We ran ωB97M-V/C-PCM//B3LYP-D4 on the Si(OH)<sub>3</sub>-OB(OH)<sub>2</sub> + HF<sub>2</sub>⁻ reaction in water (Si–O cleavage, borosilicate glass cluster model) (3 further explicit waters, etchant at 1 mol/L, an alternative to the lowest path found, associative path) (remark: this method missed its lab check) and found that its Gibbs energy barrier at 25 °C (largest rise from the reactants or any minimum reached first) is 38.2 kJ/mol.

We ran LC-ωPBE-D3(BJ)/SMD//B3LYP-D4 on the aqueous oxidation of the Si-H bond of Si(SiH3)(CH3)(OH)-H (a cluster model of silicon with carbon) by H2O2 (3 further explicit waters, etchant at 1 mol/L, multistep oxidation) (remark: this method missed its lab check) and found that its Gibbs energy barrier at 25 °C (largest rise from the reactants or any minimum reached first) is 131.0 kJ/mol and its log10 of the Eyring rate per bond in s⁻¹ (25 °C, 1 mol/L of etchant) is -10.1.

When the aqueous cleavage of the Sc-O bond of Sc(OH)2(H2O)-OSc(OH)2(H2O) (a cluster model of Sc2O3) by HCl (3 further explicit waters, etchant at 1 mol/L, its parts already together, a path on which the metal first binds the new group) is calculated with LC-ωPBE-D3(BJ)/SMD//B3LYP-D4 (remark: this method missed its lab check; the metal has fewer neighbors than in many solids, so may react far more easily than its film; the metal may hold too few waters; ωB97M-V's barriers on metals are below measured ones; forms with a further bridge, which can be much lower, were left out), the Gibbs energy barrier at 25 °C (largest rise from the reactants or any minimum reached first) is 62.8 kJ/mol and the log10 of the Eyring rate per bond in s⁻¹ (25 °C, 1 mol/L of preassociated etchant) is 1.8.

When the cleavage of the Si-N bond in Si(NH<sub>2</sub>)<sub>3</sub>-NHSiH<sub>3</sub> (a Si3N4 model cluster) by aqueous F⁻ (3 further explicit waters, etchant at 1 mol/L, associative path) is calculated with DLPNO-CCSD(T)/CBS//B3LYP-D4 plus ωB97M-V/SMD solvation (remark: this method missed its lab check; ωB97M-V's Si-N barriers are far below those from measured etch rates), the Gibbs energy barrier at 25 °C (largest rise from the reactants or any minimum reached first) is 92.0 kJ/mol and the log10 of the Eyring rate per bond in s⁻¹ (25 °C, 1 mol/L of etchant) is -3.3.

We ran ωB97M-V/C-PCM//B3LYP-D4 on aqueous Si–N bond cleavage in SiF<sub>3</sub>-N(SiH<sub>3</sub>)<sub>2</sub> (Si3N4 cluster model) by H2O with the assistance of NH<sub>3</sub> (3 further explicit waters, etchant at 1 mol/L, associative path) (remark: this method missed its lab check; ωB97M-V's Si-N barriers are far below those from measured etch rates) and found that its Gibbs energy barrier at 25 °C (largest rise from the reactants or any minimum reached first) is 56.2 kJ/mol and its log10 of the Eyring rate per bond in s⁻¹ (25 °C, 1 mol/L of etchant) is 2.9.

We ran ωB97M-V/C-PCM//B3LYP-D4 on the aqueous oxidation of the Si-Si bond of SiH3-SiH3 (a cluster model of silicon) by H2O2 with HCl (3 further explicit waters, etchant at 1 mol/L, its parts already together, an alternative to the lowest path found, multistep oxidation) (remark: this method missed its lab check) and found that its Gibbs energy barrier at 25 °C (largest rise from the reactants or any minimum reached first) is 154.0 kJ/mol.

When aqueous-phase hydrolytic Si–Br bond scission facilitated by H<sub>3</sub>PO<sub>4</sub> in the Si(SiH<sub>3</sub>)<sub>3</sub>–Br cluster representing a halogen-etched Si surface (3 further explicit waters, etchant at 1 mol/L, associative path) is calculated with ωB97M-V/SMD//B3LYP-D4 (remark: this method missed its lab check; rough, as its top isn't a saddle), the Gibbs energy barrier at 25 °C (largest rise from the reactants or any minimum reached first) is 37.8 kJ/mol, the log10 of the Eyring rate per bond in s⁻¹ (25 °C, 1 mol/L of etchant) is 6.2 and the log10 of the second-order Eyring rate constant per bond in L mol⁻¹ s⁻¹ (25 °C, dilute limit) is 6.2.

When the aqueous oxidation of the Ge-Ge bond of GeH(SiH3)2-GeH3 (a cluster model of SiGe) by HO2⁻ (3 further explicit waters, etchant at 1 mol/L, multistep oxidation) is calculated with LC-ωPBE-D3(BJ)/SMD//B3LYP-D4 (remark: this method missed its lab check; ωB97M-V's barriers for Ge and SiGe are far above those from measured etch rates), the Gibbs energy barrier at 25 °C (largest rise from the reactants or any minimum reached first) is 152.9 kJ/mol and the log10 of the Eyring rate per bond in s⁻¹ (25 °C, 1 mol/L of etchant) is -14.0.

When the aqueous cleavage of the Si-Cl bond of Si(OSiH3)(OH)2-Cl (a cluster model of SiO2 with leftover Cl) by water (3 further explicit waters, in pure water, direct path with no adduct) is calculated with ωB97M-V/C-PCM//B3LYP-D4 (remark: this method missed its lab check), the Gibbs energy barrier at 25 °C (largest rise from the reactants or any minimum reached first) is 41.1 kJ/mol and the log10 of the Eyring rate per bond in s⁻¹ (25 °C, in pure water) is 5.6.

When neutral In–N bond hydrolysis in InCl<sub>2</sub>(H<sub>2</sub>O)–NH<sub>2</sub> (InN cluster model) in water (3 further explicit waters, in pure water, hydrolysis) is calculated with r2SCAN-D4/SMD//B3LYP-D4 (remark: this method missed its lab check; the metal has fewer neighbors than in many solids, so may react far more easily than its film; the metal may hold too few waters; ωB97M-V's barriers on metals are below measured ones), the Gibbs energy barrier at 25 °C (largest rise from the reactants or any minimum reached first) is 54.3 kJ/mol and the log10 of the Eyring rate per bond in s⁻¹ (25 °C, in pure water) is 3.3.

When Si–Ge bond cleavage in SiH<sub>2</sub>(OH)-Ge(SiH<sub>3</sub>)<sub>3</sub> (a cluster model of SiGe) by HF<sub>2</sub>⁻ in aqueous solution (3 further explicit waters, etchant at 1 mol/L, associative path) is calculated with ωB97M-V/SMD//B3LYP-D4 (remark: this method missed its lab check; rough, as its top isn't a saddle; ωB97M-V's barriers for Ge and SiGe are far above those from measured etch rates), the Gibbs energy barrier at 25 °C (largest rise from the reactants or any minimum reached first) is 62.1 kJ/mol, the log10 of the Eyring rate per bond in s⁻¹ (25 °C, 1 mol/L of etchant) is 1.9 and the log10 of the second-order Eyring rate constant per bond in L mol⁻¹ s⁻¹ (25 °C, dilute limit) is 1.9.

We ran r2SCAN-D4/SMD//B3LYP-D4 on the aqueous cleavage of the Sn-O bond of Sn(CH3)(OH)2-OSn(OH)2CH3 (a cluster model of a tin-oxo resist) by acetic acid (3 further explicit waters, etchant at 1 mol/L, a path on which the metal first binds the new group) (remark: this method missed its lab check; rough, as its top isn't a saddle; the metal has fewer neighbors than in many solids, so may react far more easily than its film; the metal may hold too few waters; ωB97M-V's barriers on metals are below measured ones; forms with a further bridge, which can be much lower, were left out) and found that its Gibbs energy barrier at 25 °C (largest rise from the reactants or any minimum reached first) is 23.5 kJ/mol and its log10 of the Eyring rate per bond in s⁻¹ (25 °C, 1 mol/L of etchant) is 8.7.

We ran PBE0-D3(BJ)/SMD//B3LYP-D4 on the attack of HF(aq) that breaks the Si–N bond of Si(NHSiH<sub>3</sub>)F<sub>2</sub>-NHSiH<sub>3</sub> (a cluster representing silicon nitride) (3 further explicit waters, etchant at 1 mol/L, an alternative to the lowest path found, associative path) (remark: this method missed its lab check; ωB97M-V's Si-N barriers are far below those from measured etch rates) and found that its Gibbs energy barrier at 25 °C (largest rise from the reactants or any minimum reached first) is 42.9 kJ/mol.

When the aqueous cleavage of the Si-H bond of Si(GeH3)2(OH)-H (a cluster model of SiGe) by F⁻ (3 further explicit waters, etchant at 1 mol/L, an alternative to the lowest path found, associative path) is calculated with r2SCAN-D4/SMD//B3LYP-D4 (remark: this method missed its lab check), the Gibbs energy barrier at 25 °C (largest rise from the reactants or any minimum reached first) is 69.0 kJ/mol.

We ran ωB97M-V/C-PCM//B3LYP-D4 on the aqueous cleavage of the Si-N bond of SiF3-NHSiH3 (a cluster model of silicon nitride) by HF2⁻ (3 further explicit waters, etchant at 1 mol/L, associative path) (remark: this method missed its lab check; ωB97M-V's Si-N barriers are far below those from measured etch rates) and found that its Gibbs energy barrier at 25 °C (largest rise from the reactants or any minimum reached first, even off the path) is 30.1 kJ/mol and its log10 of the Eyring rate per bond in s⁻¹ (25 °C, 1 mol/L of etchant) is 7.5.

When acid hydrolysis of the Si–C bond in the low-k organosilicate cluster model SiF<sub>3</sub>-CH<sub>3</sub> by aqueous H<sub>3</sub>O⁺ (4 further explicit waters, etchant at 1 mol/L, associative path) is calculated with r2SCAN-D4/SMD//B3LYP-D4 (remark: this method missed its lab check; probably too high, as the hydronium must stay beside the bond), the Gibbs energy barrier at 25 °C (largest rise from the reactants or any minimum reached first) is 151.5 kJ/mol and the log10 of the Eyring rate per bond in s⁻¹ (25 °C, 1 mol/L of etchant) is -13.7.

We ran ωB97M-V/C-PCM//B3LYP-D4 on the aqueous cleavage of the Ge-H bond of Ge(GeH3)F2-H (a cluster model of germanium) by F⁻ (3 further explicit waters, etchant at 1 mol/L, associative path) (remark: this method missed its lab check; ωB97M-V's barriers for Ge and SiGe are far above those from measured etch rates) and found that its Gibbs energy barrier at 25 °C (largest rise from the reactants or any minimum reached first) is 128.7 kJ/mol and its log10 of the Eyring rate per bond in s⁻¹ (25 °C, 1 mol/L of etchant) is -9.8.

We ran ωB97M-V/C-PCM//B3LYP-D4 on HF-induced Ge-H cleavage in Ge(GeH<sub>3</sub>)<sub>2</sub>(OH)-H (Ge cluster model, aqueous) (3 further explicit waters, etchant at 1 mol/L, direct path with no adduct) (remark: this method missed its lab check; ωB97M-V's barriers for Ge and SiGe are far above those from measured etch rates) and found that its Gibbs energy barrier at 25 °C (largest rise from the reactants or any minimum reached first) is 129.0 kJ/mol and its log10 of the Eyring rate per bond in s⁻¹ (25 °C, 1 mol/L of etchant) is -9.8.

We ran ωB97M-V/C-PCM//B3LYP-D4 on hydrolytic Hf–N bond cleavage with H<sub>3</sub>O⁺ in acidic aqueous solution (oxidised hafnium nitride surface modelled as a Hf(OH)<sub>3</sub>-NH<sub>2</sub> cluster) (3 further explicit waters, etchant at 1 mol/L, hydrolysis) (remark: this method missed its lab check; the metal has fewer neighbors than in many solids, so may react far more easily than its film; the metal may hold too few waters; ωB97M-V's barriers on metals are below measured ones) and found that its Gibbs energy barrier at 25 °C (largest rise from the reactants or any minimum reached first) is 69.6 kJ/mol and its log10 of the Eyring rate per bond in s⁻¹ (25 °C, 1 mol/L of etchant) is 0.6.

When the aqueous cleavage of the Si-O bond of Si(OSiH3)2F-OSiH3 (a cluster model of SiO2) by HF2⁻ (3 further explicit waters, etchant at 1 mol/L, associative path) is calculated with ωB97M-V/SMD//B3LYP-D4 (remark: this method missed its lab check; B3LYP-D4 and ωB97M-V disagree, so the saddle may be misplaced), the Gibbs energy barrier at 25 °C (largest rise from the reactants or any minimum reached first) is 44.5 kJ/mol, the log10 of the Eyring rate per bond in s⁻¹ (25 °C, 1 mol/L of etchant) is 5.0 and the log10 of the second-order Eyring rate constant per bond in L mol⁻¹ s⁻¹ (25 °C, dilute limit) is 5.0.

We ran PBE0-D3(BJ)/SMD//B3LYP-D4 on the aqueous reaction between the OH⁻ anion and Si(OH)<sub>3</sub>-H that breaks the Si–H bond (3 further explicit waters, etchant at 1 mol/L, an alternative to the lowest path found, associative path) (remark: this method missed its lab check) and found that its Gibbs energy barrier at 25 °C (largest rise from the reactants or any minimum reached first) is 51.9 kJ/mol.

When the aqueous oxidation of the Si-Si bond of SiH2-SiH2 in the ring SiH2(SiH2)3 (a cluster model of amorphous silicon) by peracetic acid (3 further explicit waters, etchant at 1 mol/L, an alternative to the lowest path found, one-step oxidation) is calculated with ωB97M-V/C-PCM//B3LYP-D4 (remark: this method missed its lab check), the Gibbs energy barrier at 25 °C (largest rise from the reactants or any minimum reached first) is 106.9 kJ/mol.

When HF-induced Ge-H cleavage in GeH(GeH<sub>3</sub>)<sub>2</sub>-H (Ge cluster model, aqueous) (2 further explicit waters, etchant at 1 mol/L, direct path with no adduct) is calculated with ωB97M-V/C-PCM//B3LYP-D4 (remark: this method missed its lab check; ωB97M-V's barriers for Ge and SiGe are far above those from measured etch rates), the Gibbs energy barrier at 25 °C (largest rise from the reactants or any minimum reached first) is 174.6 kJ/mol and the log10 of the Eyring rate per bond in s⁻¹ (25 °C, 1 mol/L of etchant) is -17.8.

When the Si–O bond-breaking reaction of water with Si(OSiH<sub>3</sub>)F<sub>2</sub>-OSiH<sub>3</sub> (a cluster mimicking SiO<sub>2</sub>) promoted by H<sub>2</sub>PO<sub>4</sub>⁻(aq) (3 further explicit waters, etchant at 1 mol/L, associative path) is calculated with LC-ωPBE-D3(BJ)/SMD//B3LYP-D4 (remark: this method missed its lab check), the Gibbs energy barrier at 25 °C (largest rise from the reactants or any minimum reached first) is 42.5 kJ/mol and the log10 of the Eyring rate per bond in s⁻¹ (25 °C, 1 mol/L of etchant) is 5.3.